We ran LDA on GaBP$_{2}$ [R3m] and found that its volume per atom is 15 Å3/atom.